According to r2SCAN, NiAs-type FeSb (P6<sub>3</sub>/mmc) has a volume of 18.5 Å³ per atom. According to r2SCAN, LaSm<sub>3</sub>Bi<sub>8</sub>O<sub>18</sub> (Cm) has a formation energy of -2.10 eV per atom. According to PBE, the (111) surface of TaTc (Pm-3m) has a surface energy of 3.28 J/m². At the DFT code (PBE) level, Pt<sub>3</sub>Sn/Ir/Pt(111) under +1.8% strain at 160 °C shows a d-band centre of -2.62 eV, a lowest exchange energy with the second layer of 0.54 eV, a CO adsorption energy of -1.42 eV and a M-CO stretch of atop CO of 483 cm⁻¹. At the VASP (PBEsol with hybrid band edges) level, GaP grown in a hydrogen ambient (10^−2 bar, 1000 °C, anion share 0.7) with Mg at a doping level of 10^19.72 cm⁻³ shows a log10 of the holes per cm³ of 18.83, an acceptor level of 0.0392 eV and a supersaturation of 0.351 eV. According to PBEsol, the anion-first Al<sub>4</sub>AsSb<sub>3</sub>/GaIn<sub>3</sub>As<sub>4</sub> interface with GaIn<sub>3</sub>As<sub>4</sub> under +1.6% strain has a size of the barrier's strain of 0.641 %. According to r2SCAN, Ti<sub>4</sub>As<sub>5</sub> (P-6m2) has a net magnetic moment of 0.00 μB per atom. According to HSE (33% exact exchange) defect energies in mass action, GaSb doped to 10^20.68 cm⁻³ with beryllium and grown at 700 °C with the anion chemical potential a fraction 0.92 of the way from the anion-poor to the anion-rich limit has a log10 of the holes per cm³ of 20.51 and a supersaturation of 0.242 eV. According to r2SCAN, the (112) surface of ZrIr<sub>4</sub>PtAl<sub>2</sub> (P4/mmm) has a surface energy of 2.30 J/m². According to r2SCAN, LaPtGe2 (Immm) has a formation energy of -0.99 eV per atom. At the r²SCAN+rVV10 level, AlAsO<sub>4</sub> (R32) shows a mean electron effective mass of 0.66 electron masses. At the r2SCAN level, Cs<sub>2</sub>NbVO<sub>6</sub> (Pmc2<sub>1</sub>) (without spin polarization) shows a formation energy of -2.59 eV per atom. At the HSE06 level, Pb2Al2O5 (C2) shows a calculated band gap of 3.31 eV. At the PBE level, the (10-10) surface of KPt (P6<sub>3</sub>/mmc) shows a surface energy of 0.24 J/m². At the r²SCAN+rVV10 level, TaAs (P-6m2) shows a density of 12.35 g/cm³, an energy above competing phases of -64 meV/atom, a cohesive energy of 6.36 eV/atom and a states at Fermi level of 0.14 per eV per atom. According to r²SCAN+rVV10, the (010) surface of CaYCuI<sub>6</sub> (C2) has a surface energy of 0.19 J/m².